Computed values

At the PBE+U level, Eu<sub>5</sub>Ru<sub>3</sub>Al<sub>2</sub> in I2<sub>1</sub>3, No. 199 shows a maximum local spin moment of 6.780 Bohr magnetons.

At the DFT-LDA level, CuMn<sub>2</sub>BiSe<sub>4</sub> in Cm, No. 8 shows a maximum local spin moment of 3.784 Bohr magnetons.

At the GGA-PBE level, SrNiSi<sub>2</sub>O<sub>6</sub> in C2/c, No. 15 shows a maximum local spin moment of 1.624 Bohr magnetons.

According to PBE+U, Gd<sub>2</sub>ZnPtO<sub>6</sub> in P2<sub>1</sub>/c, No. 14 has a maximum local spin moment of 6.840 Bohr magnetons.